Hg3STeSe (P2_1, no. 4) by r2SCAN+rVV10 → formation energy -0.20 eV/atom
Ga2SnTe4 (C2/m) by r2SCAN → Poisson's ratio (Hill average) 0.276, longitudinal speed of sound in a polycrystal 2.497 km/s, transverse speed of sound in a polycrystal 1.389 km/s, elastic Debye temperature 142.5 K
Mg2Zn2S3Se (Pm, no. 6), under uniaxial strain of -1.6% in the [010] direction by PBEsol → static dielectric constant 8.0
Be2Zn3CdS4Te2 (P1, no. 1) by PET-MAD-S 1.6+D3(BJ) (machine-learned potential) → volume 20.8 Å³/atom
Ti4HfC4 (I4/m, no. 87) by PBEsol → volume 11.5 Å³/atom
In2Al3As3Bi2 (Imm2, no. 44) by PBEsol → bulk modulus 53 GPa
Y3HfO (Pm-3m) by HSE06 → density of states within about 0.2 eV of the Fermi level 1.046 states/eV per atom
Ba4H4ICl3 (I4mm, no. 107) by PBEsol → bulk modulus 34 GPa